DFT results

[r2SCAN] ScAlN2 (P-3m1): shear modulus (Hill average) = 171.6 GPa, Young's modulus (Hill average) = 414.6 GPa, elastic constant C11 = 479.1 GPa, elastic constant C12 = 134.7 GPa, elastic constant C13 = 86.19 GPa
[MACE-MPA-0+D3(BJ) (machine-learned potential)] ScAl3GeO8 (Cm): shear modulus (Hill average) = 83.85 GPa, Young's modulus (Hill average) = 215.0 GPa, highest zone-centre vibration of the computed cell = 832.6 cm⁻¹, Poisson's ratio (Hill average) = 0.282, longitudinal speed of sound in a polycrystal = 8.468 km/s, transverse speed of sound in a polycrystal = 4.664 km/s
[PET-OMat-S (machine-learned potential)] ordered HgSe₀.₇₅Te₀.₂₅ (No. 160): shear modulus (Hill average) = 14.02 GPa, Young's modulus (Hill average) = 37.48 GPa, elastic constant C11 = 61.98 GPa, elastic constant C12 = 28.07 GPa, elastic constant C13 = 24.28 GPa, elastic constant C33 = 66.36 GPa
[PET-OMat-S (machine-learned potential)] BaAgI₂Br (No. 5): shear modulus (Hill average) = 4.57 GPa, Young's modulus (Hill average) = 12.48 GPa, highest zone-centre vibration of the computed cell = 128.5 cm⁻¹, energy of mixing from BaAgI3 and BaAgBr3 in the C2/m structure = 9.604 meV/atom, Poisson's ratio (Hill average) = 0.365, longitudinal speed of sound in a polycrystal = 2.128 km/s
[PBEsol] NaAuP₂ (No. 8): shear modulus (Hill average) = 15.47 GPa, Young's modulus (Hill average) = 40.46 GPa, Poisson's ratio (Hill average) = 0.307, longitudinal speed of sound in a polycrystal = 3.280 km/s, transverse speed of sound in a polycrystal = 1.729 km/s, elastic Debye temperature = 203.5 K
[PET-OMAD-S (machine-learned potential)] ordered Zr₁.₅Ti₁.₅C₂ (No. 5): shear modulus (Hill average) = 88.85 GPa, Young's modulus (Hill average) = 228.4 GPa, Poisson's ratio (Hill average) = 0.285, longitudinal speed of sound in a polycrystal = 7.174 km/s, transverse speed of sound in a polycrystal = 3.930 km/s, elastic Debye temperature = 548.8 K
[PET-OMat-S+D3(BJ) (machine-learned potential)] Al₂PbBr₆ (No. 146): shear modulus (Hill average) = 4.13 GPa, Young's modulus (Hill average) = 10.76 GPa, elastic constant C11 = 20.55 GPa, elastic constant C12 = 6.17 GPa, elastic constant C13 = 3.16 GPa, elastic constant C33 = 17.03 GPa
[Stillinger-Weber (force field)] Cd₅ZnS₄Te₂ (No. 8): shear modulus (Hill average) = 33.24 GPa, Young's modulus (Hill average) = 84.02 GPa, highest zone-centre vibration of the computed cell = 406.6 cm⁻¹, Poisson's ratio (Hill average) = 0.264, longitudinal speed of sound in a polycrystal = 4.457 km/s, transverse speed of sound in a polycrystal = 2.524 km/s
[HSE06+D3(BJ)] Y₃BiS₄Se₂ (No. 6): shear modulus (Hill average) = 22.31 GPa, Young's modulus (Hill average) = 56.87 GPa, highest zone-centre vibration of the computed cell = 305.0 cm⁻¹, energy of mixing from Bi2S2Se and Y2S2Se in the R-3m structure = 0.495 meV/atom, Poisson's ratio (Hill average) = 0.275
[PET-MAD-S 1.6 (machine-learned potential)] AlLaPtAu (No. 160): shear modulus (Hill average) = 35.63 GPa, Young's modulus (Hill average) = 94.77 GPa, elastic constant C11 = 157.1 GPa, elastic constant C12 = 76.47 GPa, elastic constant C13 = 65.41 GPa, elastic constant C33 = 118.5 GPa
[PBEsol] Mg₂GaPN₄ (No. 31): shear modulus (Hill average) = 82.48 GPa, Young's modulus (Hill average) = 211.9 GPa, Poisson's ratio (Hill average) = 0.284, longitudinal speed of sound in a polycrystal = 8.412 km/s, transverse speed of sound in a polycrystal = 4.616 km/s
[PET-OMat-S+D3(BJ) (machine-learned potential)] IrPTe (Pmn21): shear modulus (Hill average) = 88.12 GPa, Young's modulus (Hill average) = 223.7 GPa, Poisson's ratio (Hill average) = 0.270, longitudinal speed of sound in a polycrystal = 5.225 km/s, transverse speed of sound in a polycrystal = 2.935 km/s, elastic Debye temperature = 364.5 K